Compound  Space group  System  Theory  Remark  Result
Co3PtAl4  R3  -  r²SCAN  -  bulk modulus B0 166 GPa
Sc2Co3Sn2  Cm  -  r²SCAN  -  density of electronic states g(E) within roughly 0.4 eV on either side of the Fermi level 0.733 states/eV per atom
Sn3TeSe3  P2_1/m  neutral Se-site vacancy (V_Se) (4-fold site), 28-atom supercell, elemental reference states  rev-vdW-DF2  doubtful: it includes the strain energy of another functional's geometry  formation enthalpy 0.90 eV
GdPtSi  I41md  -  HISS  -  net spin moment 2.44 μB/atom
PtBiSe  P2_13  (001) surface plane, 6.4 Å thick  HISS  -  valence band maximum below the vacuum level 5.04 eV
Mg2GeSe4  I-42m  (101) surface plane, 5.2 Å thick  HSE06  -  mean nearest-neighbour distance 2.406 angstrom; extent of the slab's atomic coordinates along the surface normal 3.542 angstrom; separation of the closest pair of atoms 2.364 angstrom
LaYOs4  F-43m  neutral Y-site vacancy (V_Y), cell size N_atoms = 48  HSEsol  -  density of electronic states g(E) within roughly 0.4 eV on either side of the Fermi level 0.839 states/eV per atom
half-Heusler TaCoSn  F-43m  Mo substituting for Ta, 1 in 8  SOGGA  doubtful: it includes the strain energy of another functional's geometry  energy of substitution 1.50 eV